Computed values

We ran r²SCAN on NiCdTe [F-43m] and found that its volume is 20.1 Å^3/atom. We ran r²SCAN on ordered CsIn0.5Ga0.5Br3 [Fm-3m] and found that its ΔE_f is -1.36 eV per atom. When SmRh3B [Pm-3m] is calculated with r²SCAN (remark: 4f moments left out; the magnetic order is undecided), the maximum local magnetic moment is 0.22 μB, the saturation magnetisation μ_0M_s is 0.10 T, the unsigned degree of spin polarisation at E_F is 8 % and the magnetic energy difference ΔE = E_other − E_FM (lowest-energy other order) is 3 meV per magnetic atom. When Zr5Nb3Cd2Al4 [Pm] is calculated with r²SCAN, the ΔE_f is -0.31 eV per atom. When Ir5Si3 [Cmcm] is calculated with r²SCAN, the density ρ is 15.46 g/cc, the E_hull (compound itself excluded from the hull) is 286 meV atom⁻¹, the crystal binding energy relative to isolated atoms is 6.55 eV per atom and the density of states at the Fermi energy is 0.60 per eV per atom. When Ni3Te2S2 [R-3m] is calculated with r²SCAN, the ΔE_f is -0.18 eV per atom. When HfAc2SrO6 [P21/c] is calculated with r²SCAN, the density ρ is 8.43 g/cc, the E_hull (compound itself excluded from the hull) is 29 meV atom⁻¹ and the crystal binding energy relative to isolated atoms is 6.82 eV per atom. We ran r²SCAN on MgSiAs2 [P-42c] and found that its ΔE_f is -0.37 eV per atom. We ran r²SCAN on PdSeS [Pca21] and found that its volume is 21.6 Å^3/atom. We ran HSE on SnPdYK [F-43m] and found that its calculated bandgap energy is 0.73 eV. We ran r²SCAN on Fe6As2P [Amm2] and found that its magnetic moment is 0.00 μ_B/atom. When Zr2AgCd [P4/mmm] is calculated with optB86b-vdW, the volume is 20.1 Å^3/atom. When Cs2Se (cesium selenide) [P4/mmm] is calculated with rev-vdW-DF2, the volume is 49.2 Å^3/atom. We ran r2SCAN+rVV10 on Sr2MnO3(OH) [P21] and found that its volume is 12.2 Å^3/atom. When Al3AuPt [P3m1] (wavelength: 633, thickness: 10) is calculated with r2SCAN+rVV10, for the best-conducting or the mean polarisation, the lowest plasmon energy for the electric field along the most conductive direction or averaged over directions is 17.51 eV. We ran r²SCAN on SnPtRa3 [Pnma] and found that its volume is 45.5 Å^3/atom.